According to DD-RSH-CAM, Li(Be) in bromellite (beryllium oxide) (remark: a lower state may be missing; the host's gap may be too wide; this method missed its lab check) has a (+/0) defect level above the top of the valence band of 1.71 eV, a (+/0) defect level below the bottom of the conduction band of 9.96 eV, a (0/−) defect level above the top of the valence band of 2.35 eV and a (0/−) defect level below the bottom of the conduction band of 9.32 eV.
According to DFT (r2SCAN), a vacancy of Al next to interstitial H in wurtzite AlN (P63mc) (in its lowest form at each charge) (remark: the spin is unsure; not checked against measurements) has a (0/−) defect level above the top of the valence band of 1.40 eV, a pressure coefficient of the (0/-1) transition level relative to the valence band maximum of -2 meV/GPa and a shift per unit pressure of the (0/-1) trap depth measured from the conduction band edge, EC − ET of 44 meV/GPa.
According to DFT (r2SCAN), Cdᵢ in c-silicon (total spin moment of 1 μB in the +1 charge state and 0 μB in the 0 charge state, with a metastable structure in the 0 charge state) (remark: one charge is never the lowest (negative U); this method missed its lab check) has a (+/0) defect level above the top of the valence band of 0.58 eV and a (+/0) defect level below the bottom of the conduction band of 0.20 eV.
According to hybrid DFT (HSE06), As(Ta) in tantalum(V) nitride (Cmcm, #63) (8f Wyckoff site, 6 N neighbours, mean distance 2.09 Å) has a (4+/3+) defect level above the top of the valence band of 0.74 eV and a (4+/3+) defect level below the bottom of the conduction band of 1.53 eV.
According to r2SCAN+rVV10, an adatom of Li on free-standing monolayer 2H-MoTe2 (remark: the carrier is lower when delocalised; such values missed their lab check) has a (0/−) defect level above the top of the valence band of 1.51 eV, a (0/−) defect level below the bottom of the conduction band of -0.34 eV and a charge-state transition energy E(0/-1) on the absolute vacuum scale of -3.56 eV.
According to DD-r2SCAN, an Al(Ga)-Fᵢ pair in wurtzite gallium nitride (charge-state-specific ground-state geometry) (remark: not checked against measurements) has a (+/−) defect level above the top of the valence band of 0.83 eV, a pressure coefficient of the (+1/-1) transition level relative to the valence band maximum of -9 meV/GPa and a shift per unit pressure of the (+1/-1) trap depth measured from the conduction band edge, EC − ET of 47 meV/GPa.
According to rev-vdW-DF2, an adatom of Au on the S face on free-standing monolayer MoSSe (Janus 2H) (remark: such values missed their lab check) has a (+/0) defect level above the top of the valence band of 0.46 eV, a (+/0) defect level below the bottom of the conduction band of 1.16 eV, a charge-state transition energy E(+1/0) on the absolute vacuum scale of -5.40 eV, a (0/−) defect level above the top of the valence band of 1.60 eV, a (0/−) defect level below the bottom of the conduction band of 0.01 eV and a charge-state transition energy E(0/-1) on the absolute vacuum scale of -4.26 eV.
At the DD-r2SCAN level, a N(C)-Hᵢ pair in cubic diamond (carbon) (charge-state-specific ground-state geometry) shows a (+/0) defect level above the top of the valence band of 0.99 eV, a pressure coefficient of the (+1/0) transition level relative to the valence band maximum of 1 meV/GPa and a shift per unit pressure of the (+1/0) trap depth measured from the conduction band edge, EC − ET of 5 meV/GPa.
According to r2SCAN+rVV10 on r2SCAN geometries, interstitially incorporated Ga in amorphous Al₂O₃ (average of the lowest-energy sites of the cells) (remark: not checked against measurements; a learned potential made the glass) has a (3+/+) defect level above the top of the valence band of 1.79 eV.
At the r2SCAN+rVV10 level, O_ads on free-standing monolayer puckered SnS (remark: an unsure charge correction; such values missed their lab check) shows a (2+/0) defect level above the top of the valence band of -0.17 eV, a (2+/0) defect level below the bottom of the conduction band of 2.04 eV, a charge-state transition energy E(+2/0) on the absolute vacuum scale of -5.13 eV, a (0/2−) defect level above the top of the valence band of 1.35 eV, a (0/2−) defect level below the bottom of the conduction band of 0.52 eV and a charge-state transition energy E(0/-2) on the absolute vacuum scale of -3.60 eV.
At the hybrid DFT (HSE06) level, a Ga(Ge)-V(Ge) pair in alpha-germanium (spin-polarized, total moment 1 μB at charge state -2 and 0 μB at charge state -3) (remark: less sure for a partly filled level; depends on the cell's size) shows a (2−/3−) defect level above the top of the valence band of 0.57 eV and a (2−/3−) defect level below the bottom of the conduction band of 0.22 eV.
According to hybrid DFT (HSE06), Arᵢ in magnesium oxide (Fm3̄m, #225) (remark: the carriers may be the host's own; a lower state may be missing; the host's gap may be too narrow; the guest may have taken a host atom's site; this method missed its lab check) has a (2+/0) defect level above the top of the valence band of 3.19 eV and a (2+/0) defect level below the bottom of the conduction band of 3.35 eV.
According to DFT (r2SCAN), Irᵢ in zinc-blende gallium arsenide (F4̄3m, #216) (total spin moment of 2 μB in the +1 charge state and 1 μB in the 0 charge state, with a metastable structure in the +1 charge state) (remark: the spin is unsure; this method missed its lab check) has a (+/0) defect level above the top of the valence band of 0.21 eV and a (+/0) defect level below the bottom of the conduction band of 0.75 eV.
According to DD-r2SCAN, an Al(Zr)-N(O) pair in HZO (Pc, #7) (chemically ordered alloy, most stable configuration at every charge state) (remark: not checked against measurements) has a (3+/+) defect level above the top of the valence band of 2.31 eV, a pressure coefficient of the (+3/+1) transition level relative to the valence band maximum of -1 meV/GPa and a shift per unit pressure of the (+3/+1) trap depth measured from the conduction band edge, EC − ET of 14 meV/GPa.
At the G0W0 from r2SCAN + r2SCAN+rVV10 relaxation energies level, Sb(W) in tungstenite (tungsten disulfide) (P6₃/mmc, #194) (remark: not converged with the cell's size; not checked against measurements) shows a (0/−) defect level above the top of the valence band of 0.37 eV.
At the hybrid DFT (HSE06) level, interstitial Ta in ScAl7N8 (Cm) (an ordered alloy) (remark: a lower state may be missing; spin-orbit coupling matters here, and is left out; less sure for a partly filled d or f shell; the host's gap may be too narrow; this method missed its lab check) shows a (4+/3+) defect level above the top of the valence band of 1.85 eV, a (4+/3+) defect level below the bottom of the conduction band of 3.53 eV, a (3+/2+) defect level above the top of the valence band of 2.83 eV, a (3+/2+) defect level below the bottom of the conduction band of 2.55 eV, a (2+/+) defect level above the top of the valence band of 3.45 eV and a (2+/+) defect level below the bottom of the conduction band of 1.93 eV.
At the DD-RSH-CAM level, Alᵢ in rhombohedral bismuth telluride (R3̄m, #166) (remark: a lower state may be missing; spin-orbit coupling matters here, and is left out; this method missed its lab check) shows a (3+/+) defect level above the top of the valence band of 0.42 eV and a (3+/+) defect level below the bottom of the conduction band of 0.27 eV.
According to DFT (r2SCAN), one N atom replacing one O atom in amorphous In-Ga-Zn oxide (In:Ga:Zn atomic ratio 1:2:1) (at an O site with original Ga–O bond lengths of 1.82, 1.85 and 2.09 Å) (remark: a learned potential made the glass; not checked against measurements, and a related check on crystals missed; one site in one model; includes a lasting rearrangement of the glass) has a (+/−) defect level above the top of the valence band of 1.02 eV.
According to hybrid DFT (HSE06), a Ga(Sn)-Hᵢ pair in tetragonal rutile tin dioxide (charge-state-specific ground-state geometry) (remark: not checked against measurements) has a (+/0) defect level above the top of the valence band of 0.27 eV, a pressure coefficient of the (+1/0) transition level relative to the valence band maximum of -8 meV/GPa and a shift per unit pressure of the (+1/0) trap depth measured from the conduction band edge, EC − ET of 63 meV/GPa.
At the dielectric-dependent range-separated hybrid r2SCAN level, the inner-site Mo_N defect in an isolated MoSi₂N₄ monolayer (remark: such values missed their lab check) shows a (+/0) defect level above the top of the valence band of 0.49 eV, a (+/0) defect level below the bottom of the conduction band of 2.36 eV, a charge-state transition energy E(+1/0) on the absolute vacuum scale of -5.54 eV, a (0/−) defect level above the top of the valence band of 2.24 eV, a (0/−) defect level below the bottom of the conduction band of 0.61 eV and a charge-state transition energy E(0/-1) on the absolute vacuum scale of -3.79 eV.
At the hybrid DFT (HSE06) level, Br on O's site in monoclinic HfO2 (P21/c) (on the 4e site with 3 Hf + 1 O neighbours at a mean 2.19 Å) (remark: the host's gap may be too narrow; this method missed its lab check) shows a (+/0) defect level above the top of the valence band of 5.20 eV and a (+/0) defect level below the bottom of the conduction band of 0.48 eV.
According to r2SCAN+rVV10 with spin–orbit coupling, an interstitial of Cl within the atomic layer of free-standing single-layer BiOCl (remark: the same atoms are lower as another defect; such values missed their lab check) has a (2+/+) defect level above the top of the valence band of -0.25 eV, a (2+/+) defect level below the bottom of the conduction band of 3.09 eV, a charge-state transition energy E(+2/+1) on the absolute vacuum scale of -7.98 eV, a (+/0) defect level above the top of the valence band of 1.86 eV, a (+/0) defect level below the bottom of the conduction band of 0.99 eV and a charge-state transition energy E(+1/0) on the absolute vacuum scale of -5.88 eV.
According to rev-vdW-DF2, W_B defect in a freestanding h-BN monolayer (remark: such values missed their lab check) has a (2+/+) defect level above the top of the valence band of -1.46 eV, a charge-state transition energy E(+2/+1) on the absolute vacuum scale of -7.43 eV, a (+/0) defect level above the top of the valence band of 0.88 eV, a charge-state transition energy E(+1/0) on the absolute vacuum scale of -5.09 eV, a (0/−) defect level above the top of the valence band of 4.31 eV and a charge-state transition energy E(0/-1) on the absolute vacuum scale of -1.67 eV.
According to DD-RSH-CAM + a hydrogenic model with r2SCAN's band mass, Si(As) in cubic boron arsenide (F4̄3m, #216) (remark: this method missed its lab check) has a (0/−) defect level above the top of the valence band of 0.07 eV and a (0/−) defect level below the bottom of the conduction band of 1.72 eV.